3C-SiC (F-43m), Se on C's site, charge +2, no free-carrier scattering, 1e20 defects/cm³ by HSE06 (partly with r2SCAN force constants) + T-matrix and Boltzmann transport (remark: the same calculation in r2SCAN missed its lab check on dopants that give free carriers; the defect's scattering is probably a little low; may not be converged in the phonon mesh) => phonon thermal conductivity k_ph at 300 K for a Casimir length of 20 nm 29.7 W/mK, phonon thermal conductivity k_ph at 300 K for a Casimir length of 100 nm 63.0 W/mK, phonon thermal conductivity k_ph at 300 K for a Casimir length of 1000 nm 103 W/mK